| compound | theory | remark | dNN(In–Mo), q = -1 [Å] | Bader charge of the In atom in charge state -1 [e] |
|---|---|---|---|---|
| Se-substitutional In in freestanding ML 2H-MoSe₂ | DFT-HSE06 | such sites, shapes and spins missed their lab check | 3.29 | 0.41 |